Calculated properties

With LAK on r2SCAN geometries, we obtain for P-site-doped InP (F-43m) with 7.3×10²⁰ Se atoms per cm³ (3.7% of that sublattice) (periodic array of neutral dopants, at the undoped r2SCAN+rVV10 lattice, no spin-orbit coupling) (remark: the same calculation in HSE06 missed its lab check) a shift of the absorption onset to higher energy on filling the rigid bands of the undoped host with as many electrons of 0.924 eV, a m*_opt (undoped host, rigid bands, same electron concentration) of 0.302 m₀ and a bare plasma frequency ωp of the pristine host under rigid-band n-type doping to the same carrier density of 1.82 eV. Calculations on Re2C (P6_3/mmc) with r2SCAN (remark: not checked against measurements) yield a Fermi surface area (both spin channels included) of 27.8 Å⁻², a ⟨vF⟩ of 8.63 ×10⁵ m/s and a DOS at EF of 0.232 states/(eV atom). Calculations on Sb substituting for Si at the coincidence interface of tetragonal WSi2(110) with Si-terminated 3C-SiC(111) (substituting on the most compressed Si site, one solute atom per 0.71 nm², matched at 4:9 surface cells, rotated by 0.2°, SiC strained by -1.7% and -2.5%) with r2SCAN (remark: not checked against measurements; an idealized interface, with no sites tried inside the SiC) yield a segregation energy from substitutional solution in the WSi2 bulk (negative when the solute is bound) of -0.41 eV. Calculations on one Ar atom in glassy Si2N2O (at one cell's bottleneck, in a ring of 5 Si, 4 N and 1 O atoms, centred 1.82 Å from the nearest atom of the undisturbed glass, closest contact Ar to O 2.37 Å) with PBE0-D3(BJ) on r2SCAN+rVV10 geometries (remark: not checked against measurements; a learned potential made the glass) yield an Ea for permeation (highest transition state on the easiest route through the glass vs. the free gas) of 5.39 eV and a diffusion activation energy ED (maximum along the most favourable pathway through the glass, measured from the most stable site) of 5.23 eV. Calculations on amorphous Al2SiO5 (over 5 cells of 112 atoms) with PBE0-D3(BJ) on r2SCAN+rVV10 geometries (remark: a learned potential made the glass) yield a calculated median band gap Eg at Γ (band tails included) of 6.47 eV. With r2SCAN, we obtain for hexagonal wurtzite GaN with 8.33% anion-site As doping (stress-free, Ga48N44As4 cell, single domain) (remark: not checked against measurements) an elastic tensor component C11 of 324 GPa, an elastic tensor component C12 of 118 GPa, an elastic tensor component C13 of 85 GPa, an elastic tensor component C33 of 362 GPa and an elastic tensor component C44 of 88 GPa. With rev-vdW-DF2, we obtain for Ni3N (P6322) a minimum Ni-Ni distance of 2.619 Å and a nearest N–Ni separation of 1.875 Å. With PBEsol, we obtain for the band of the skeletal bend at C bonded to two C and Si (mixed with the C-C stretch of CH bonded to two C; antisymmetric Si-O stretch of O bonded to two Si; one mode per cell) at the reacting site after the step O-H* + SiPh(OMe)3 → O-SiPh(OMe)2* + MeOH on α-cristobalite SiO2(101) surface with 4.9 single silanol groups per nm² (1.6 nm² cell) (remark: such values missed their lab check in r2SCAN+rVV10; the product may have lower forms) a harm. freq. of 1115 cm^-1. Calculations on a substitutional Re impurity at the Si site in CoSi2 (Fm-3m) with LAK + defect scattering theory (remark: not checked against measurements) yield a dρ_0/dc (c → 0) of 15.9 μΩ cm per at.%. With RPBE//rev-vdW-DF2, we obtain for the elementary step CF3CO* + * → CF2CO* + F* on Ru(0001) an activation energy from the adsorbed reactant of 0.87 eV. With LAK, we obtain for Ti on Hf's site in a stack of amorphous HfO2 between TiN(001) electrodes (2.1 Å from the electrode's outer plane at interface 1, at a site bonded to 1 N + 5 O, 8.6×10¹³ per cm²) (remark: one site in one model) a change in the electrode's Bader electron count caused by the defect of -0.38 and a net atomic charge of Ti from Bader analysis of 2.11 e. With rev-vdW-DF2, we obtain for CH3CHCH2 adsorbate on PtSi(011) with Si termination, indexed with axes b < a < c (remark: this method missed its lab check) a chemisorption or physisorption energy (negative if bound) of -1.72 eV and a formation energy with CH4(g) and H2(g) as reference states of 1.11 eV.